Computed values

V3SI3Br4 (Cm) by r2SCAN+U+rVV10 -> average QTAIM atomic volume of V 10.8 Å^3, average QTAIM atomic volume of S 28.5 Å^3, average QTAIM atomic volume of I 39.5 Å^3, average QTAIM atomic volume of Br 33.3 Å^3
Li11GeAs5 (Cm) by r2SCAN -> average QTAIM atomic volume of Li 3.8 Å^3, average QTAIM atomic volume of Ge 20.7 Å^3, average QTAIM atomic volume of As 43.7 Å^3
Pd2HfSb (P4/mmm) by r2SCAN -> average QTAIM atomic volume of Pd 19.4 Å^3, average QTAIM atomic volume of Hf 13.3 Å^3, average QTAIM atomic volume of Sb 22.4 Å^3
Ba2ScPt7As3 (I-4m2) by r2SCAN -> average QTAIM atomic volume of Ba 22.6 Å^3, average QTAIM atomic volume of Sc 9.6 Å^3, average QTAIM atomic volume of Pt 21.5 Å^3, average QTAIM atomic volume of As 17.6 Å^3